Simulation summary

Task: estimate the harmonic transition-state theory on RPBE//rev-vdW-DF2 result for the reaction CC(O)O* → CO2* + C* on Ir(111).
Answer: log10 of the forward rate constant in s⁻¹ (200 °C) 7.9, log10 of the forward rate constant in s⁻¹ (300 °C) 8.9, log10 of the forward rate constant in s⁻¹ (400 °C) 9.6 and log10 of the backward rate constant in s⁻¹ (300 °C, per site at unit coverages) 1.8

Q: What does harmonic transition-state theory on optB88-vdW//rev-vdW-DF2 give for the bond scission of adsorbed CHC(O)O that gives CC(O)O* and H* on ruthenium (10-15) (remark: the same calculation in rev-vdW-DF2 missed its lab check on barriers)?
A: The log10 of the forward rate constant in s⁻¹ (200 °C) is 10.5, the log10 of the forward rate constant in s⁻¹ (300 °C) is 11.0, the log10 of the forward rate constant in s⁻¹ (400 °C) is 11.4 and the log10 of the backward rate constant in s⁻¹ (300 °C, per site at unit coverages) is 4.7.

Q: What does harmonic transition-state theory on rev-vdW-DF2 give for the reaction CH3C(CH)(CH3)NH2* + O* → CH3C(C)(CH3)NH2* + OH* on Mo(110) (remark: this method missed its lab check on barriers)?
A: The log10 of the forward rate constant in s⁻¹ (200 °C, per site at unit coverages) is 0.5, the log10 of the forward rate constant in s⁻¹ (300 °C, per site at unit coverages) is 2.7, the log10 of the forward rate constant in s⁻¹ (400 °C, per site at unit coverages) is 4.3 and the log10 of the backward rate constant in s⁻¹ (300 °C, per site at unit coverages) is 7.9.

Q: What does harmonic transition-state theory on rev-vdW-DF2 give for the bond scission of adsorbed CH3CHCH2 that gives CH3CHCH* and H* on rhodium (211) (remark: this method missed its lab check on barriers)?
A: The log10 of the forward rate constant in s⁻¹ (200 °C) is 9.3, the log10 of the forward rate constant in s⁻¹ (300 °C) is 10.0, the log10 of the forward rate constant in s⁻¹ (400 °C) is 10.5, the log10 of the backward rate constant in s⁻¹ (300 °C, per site at unit coverages) is 8.7 and the log10 of the reaction probability per collision from the gas (300 °C) is 0.0.